* Zr3BC3 (P4/mmm): MS-B86bl density of states within about 0.2 eV of the Fermi level 0.208 states/eV per atom
* tetragonal CaCuGa₆ (P4/mmm, tetragonal): PBEsol density of states within about 0.2 eV of the Fermi level 0.204 states/eV per atom
* monoclinic CrFeMn₂Ti₂ (C2/m, monoclinic), in the unit cell of Zr₂CrMn₂Fe: r²SCAN+rVV10 (remark: doubtful) density of states within about 0.2 eV of the Fermi level 0.919 states/eV per atom, spin polarisation near the Fermi level -21.82 %, largest spin moment on one atom 3.338 μB
* monoclinic Al₅Pt (C2/m, monoclinic): v2-sregTM density of states within about 0.2 eV of the Fermi level 0.330 states/eV per atom
* monoclinic AlMo (Cm, monoclinic), in the unit cell of VAl: LDA density of states within about 0.2 eV of the Fermi level 0.687 states/eV per atom
* monoclinic B₂GaInP₃Sb (Cm, monoclinic): optB88-vdW density of states within about 0.2 eV of the Fermi level 0.126 states/eV per atom
* tetragonal Ba₂O₆RuSn (P4/mmm, tetragonal): HSE06 density of states within about 0.2 eV of the Fermi level 0.108 states/eV per atom
* cubic GaMgRh₂ (Fm3̄m, cubic), in the unit cell of MgRh₂Si: HSE06 density of states within about 0.2 eV of the Fermi level 0.204 states/eV per atom, mean Fermi velocity 11.12 10⁵ m/s
* η-N₂Ti₃: LDA density of states within about 0.2 eV of the Fermi level 0.541 states/eV per atom
* tetragonal ordered AuIn₀.₅Al₁.₅ (P4̄m2, tetragonal): LDA density of states within about 0.2 eV of the Fermi level 0.284 states/eV per atom
* monoclinic AgLa₂Rh₂ (P2/m, monoclinic), under biaxial strain of +1.2% in the (001) plane: BEEF-vdW density of states within about 0.2 eV of the Fermi level 0.600 states/eV per atom
* orthorhombic MoN₂Ti₂V (Imm2, orthorhombic), [001] axis strained uniaxially by -1%: HISS+SOC density of states within about 0.2 eV of the Fermi level 0.379 states/eV per atom
* tetragonal ordered Ta₀.₂₅Nb₀.₇₅ (P4/nmm, tetragonal): LDA+SOC density of states within about 0.2 eV of the Fermi level 1.515 states/eV per atom
* hexagonal HfTa₂ (P6/mmm, hexagonal): r²SCAN density of states within about 0.2 eV of the Fermi level 1.061 states/eV per atom, mean Fermi velocity 3.821 10⁵ m/s, Drude plasma energy (mean over directions) 5.340 eV, Drude plasma energy (in the basal plane) 5.471 eV, Drude plasma energy (along c) 5.068 eV, resistivity times mean free path, ρλ (mean over directions) 8.841 10⁻¹⁶ Ω m²
* cubic Al₄HfSc (F4̄3m, cubic): HSE06 density of states within about 0.2 eV of the Fermi level 0.261 states/eV per atom, shear modulus (Hill average) 93.40 GPa, Young's modulus (Hill average) 218.2 GPa, elastic constant C11 248.6 GPa, elastic constant C12 39.91 GPa, elastic constant C44 86.75 GPa
* tetragonal GaSr₅ (P4/mmm, tetragonal): AM05 density of states within about 0.2 eV of the Fermi level 1.085 states/eV per atom
* hexagonal SeTi₂ (P6₃/mmc, hexagonal), in the unit cell of Zr₂Se: vdW-DF3-opt1 density of states within about 0.2 eV of the Fermi level 0.940 states/eV per atom
* orthorhombic ordered Mg₃Si₀.₅Sn₀.₅ (Amm2, orthorhombic): HSE06 (remark: doubtful: the k-mesh, or the interpolation on it, may be too coarse) density of states within about 0.2 eV of the Fermi level 0.268 states/eV per atom
* rhombohedral yttrium monochloride (R3̄m, rhombohedral): HSE03 (remark: doubtful: a missing or small moment may come from starting with too little spin, or none) density of states within about 0.2 eV of the Fermi level 1.723 states/eV per atom, mean Fermi velocity 1.057 10⁵ m/s
* hexagonal NScSnZr (P6̄m2, hexagonal): HSE06 density of states within about 0.2 eV of the Fermi level 0.293 states/eV per atom
* orthorhombic iridium monoboride (Pnma, orthorhombic): HSEsol density of states within about 0.2 eV of the Fermi level 0.066 states/eV per atom, energy relative to the P4/nmm structure -37.16 meV/atom
* rhombohedral CuIr (R3̄m, rhombohedral): HSE06 density of states within about 0.2 eV of the Fermi level 0.771 states/eV per atom, mean Fermi velocity 4.371 10⁵ m/s, shear modulus (Hill average) 99.21 GPa, Young's modulus (Hill average) 262.7 GPa, elastic constant C11 475.8 GPa, elastic constant C12 198.3 GPa
* cubic BiHfNi (F4̄3m, cubic), under biaxial strain of +3% in the (110) plane: sX-LDA density of states within about 0.2 eV of the Fermi level 0.470 states/eV per atom, mean Fermi velocity 5.964 10⁵ m/s
* orthorhombic In₃Ir₂TiZr₂ (Amm2, orthorhombic): PBEsol (remark: doubtful) density of states within about 0.2 eV of the Fermi level 0.368 states/eV per atom